1. amorphous InGaZnO4 of low density (4.75 g/cm³), Ga atom (bonded to 5 O; 3.78 Å from the defect) at interstitial H (charge +1; as a hydroxyl; nearest metals Ga at 2.4 Å, In at 2.6 Å, Zn at 2.8 Å, Ga at 3.2 Å and Zn at 3.3 Å): HSE06 on r2SCAN geometries (remark: such values missed their lab check; a learned potential made the glass) NQCC C_Q for Ga-71 -7.5 MHz